[rev-vdW-DF2] Al(C2H5)(hfac) adsorbed on Al/Cu-terminated η2-CuAl(001) (axes b < c < a), hfac: hexafluoroacetylacetonate: net charge of the adsorbed species by Bader analysis = -1.22 e, work function change upon adsorption at one adsorbate per 1.48 nm² = 0.30 eV, highest harmonic wavenumber of the adsorbate = 3099 cm-1
[transition-state theory with Eckart tunneling on r2SCAN-D4//ωB97X-D3(BJ)] gas-phase protolysis MgCp2 + CH3OH → Mg(CH3O)Cp + CpH (remark: the same calculation in ωB97M-V missed its lab check on rates): log10 rate constant (cm3 molecule-1 s-1, 100 °C, high-P limit) = -14.4, log10 rate constant (cm3 molecule-1 s-1, 200 °C, high-P limit) = -14.0, log10 rate constant (cm3 molecule-1 s-1, 300 °C, high-P limit) = -13.9, log10 rate constant (cm3 molecule-1 s-1, 400 °C, high-P limit) = -13.8